DFT results

We ran DFT (r2SCAN) on a Ga atom (bonded to 4 O; 3.85 Å from the defect) at interstitial H (charge -1; as H on metal; nearest metals Ga at 1.6 Å, Zn at 1.9 Å, Ga at 3.0 Å, Ga at 3.2 Å and Ga at 3.2 Å) in amorphous Ga-Zn oxide (Ga:Zn = 5:1) (remark: not checked against measurements; a learned potential made the glass; usually not the lowest form at this charge; without the cell's charged background, about 0.2 eV higher per unit of positive charge; with the core hole its sign may differ) and found that its initial-state Ga 1s binding-energy shift (relative to its element's mean in the defect-free film) is 0.03 eV and its initial-state Ga 1s binding-energy shift (relative to the same atom without the defect) is -0.04 eV.
When the reaction AlH(N(CH3)2)* → Al(N(CH3)2)* + H* on Al-terminated D023-ZrAl3(110) is calculated with harmonic transition-state theory on rev-vdW-DF2 (remark: this method missed its lab check on barriers), the log10 of the forward rate constant in s⁻¹ (200 °C) is 6.5, the log10 of the forward rate constant in s⁻¹ (300 °C) is 7.7, the log10 of the forward rate constant in s⁻¹ (400 °C) is 8.5 and the log10 of the backward rate constant in s⁻¹ (300 °C, per site at unit coverages) is 10.7.
We ran optB88-vdW//rev-vdW-DF2 on adsorbed AlI3 on Al-terminated Ni2Al3(10-11) (remark: the same calculation in rev-vdW-DF2 missed its lab check on binding energies; some starts fell apart, so it may be short-lived) and found that its harmonic free energy of adsorption at 10 Pa (200 °C) is -1.67 eV, its harmonic free energy of adsorption at 10 Pa (300 °C) is -1.40 eV and its harmonic free energy of adsorption at 10 Pa (400 °C) is -1.14 eV.
We ran r2SCAN on HSE06 geometries on a Ti substitutional on Hf in o-hafnia [Pca2_1] (charge +1, spin 1/2, about C1 symmetry, nucleus: O with 3 Hf at 2.02 to 2.19 Å, 5.06 Å from the atom with the most spin) (remark: a lower, rearranged state exists; the electron may be partly the host's own) and found that its quadrupole coupling eQVzz/h of ¹⁷O is 1.70 MHz and its net spin on the atom (in its Voronoi cell) is 0.022 electrons.
When a short-circuited RuAl(110)/Hf0.5Zr0.5O2(001)/RuAl(110) capacitor with a ferroelectric Pca2_1 film (8 cation planes thick, ordered alloy, CsCl-type RuAl strained to fit the film, abrupt single-domain model, polarization counted from cubic fluorite, with 1/2 O removed for each outermost cation at its top interface, at the bottom electrode) is calculated with spin-polarized r2SCAN+rVV10 on geometries relaxed without spin (remark: the same calculation in r2SCAN+rVV10 missed its lab check; includes any change in the interface's bonding), the change in the electron barrier on polarization switching (pointing away from the electrode minus toward it) is -0.12 eV.
When atomic C adsorbed on Al-terminated γ-TiAl(110) precovered with 13.9 N per nm² (1.37 nm² cell) is calculated with rev-vdW-DF2 (remark: this method missed its lab check on clean surfaces; the surface itself rearranges; the layer rearranges into a higher form than its reference, and a lower one may exist; the layer has a lower arrangement that the search missed; may include a further rebuilding of the surface), the formation energy (against CH4(g) and H2(g)) is 0.79 eV and the change in adsorption energy from the clean surface (positive if weaker) is -0.45 eV.
We ran rev-vdW-DF2 on the band of the Hf-O stretch of O bonded to Hf and two Zr (one mode per cell) at the reacting site after the step O-H* + HfCl4 → O-HfCl3* + HCl on hydroxylated (-111) surface of monoclinic ZrO2 with 4.5 bridging OH groups per nm² (1.3 nm² cell) (remark: not checked against measurements; the product may have lower forms) and found that its infrared intensity (per cell, field normal to the surface) is 100 km/mol.
When an As dangling bond (backed by two Ga and one As) near the interface of Al2O3 on As-terminated GaAs(001) (1.6 Å into the GaAs from interface 2, the lower As-terminated (001) face of GaAs against Al2O3, total charge 0, reaction: As-H → H in one of that atom's back bonds) is calculated with HISS (remark: one path at one site in one model; the bonds that change differ from those named; not checked against measurements), the reverse barrier is 1.39 eV.
We ran r2SCAN+rVV10 on the etch step CH3Cl(g) → CH3 (on 1 Ge) + Cl (on 1 Si) (CH3Cl breaking its C-Cl bond) on clean Si0.5Ge0.5(100)-p(2×2) with buckled dimers (1.22 nm² cell) (remark: one random arrangement of the alloy) and found that its change in the cell's outward dipole (at the transition state, from the surface before the step) is 0.24 e Å, its Hirshfeld charge of the reacting Ge atom (at the transition state) is -0.09 e, its Hirshfeld charge of the reacting C atom (at the transition state) is -0.05 e, its Hirshfeld charge of the reacting Cl atom (at the transition state) is 0.04 e and its change in the cell's outward dipole (with the products adsorbed, from the surface before the step) is 0.00 e Å.
We ran DFT (r2SCAN) on an O atom (bonded to 1 In and 2 Zn; 3.25 Å from the defect) at an O vacancy (charge 0; the missing O was bonded to 1 In, 1 Ga and 2 Zn; nearest metals Zn at 1.8 Å, In at 1.9 Å, Zn at 1.9 Å, Ga at 2.5 Å and Zn at 3.4 Å) in amorphous In-Ga-Zn oxide (In:Ga:Zn = 1:1:2) (remark: not checked against measurements; a learned potential made the glass; with the core hole its sign may differ) and found that its initial-state O 1s binding-energy shift (relative to its element's mean in the defect-free film) is -0.68 eV and its initial-state O 1s binding-energy shift (relative to the same atom without the defect) is 0.07 eV.
When V single atom on defective free-standing 1H-WSe2 monolayer with a four-atom vacancy (1 W + 3 neighbouring Se) cut from the upper side (where it lands from below) is calculated with r2SCAN+rVV10, the Bader charge of V is 1.11 e, the Hirshfeld moment of V is 0.93 μB, the net spin moment is 1 μB, the shortest V-Se distance is 2.39 Å and the shortest V-W distance is 2.92 Å.
When interstitial In in amorphous La2Si2O7 (charge +2, Fermi level at mid-gap, mean over cells' lowest sites) is calculated with DFT (r2SCAN) (remark: not checked against measurements; a learned potential made the glass), the solution energy (against bulk In) is 0.96 eV and the solution energy (against a free In atom) is -1.44 eV.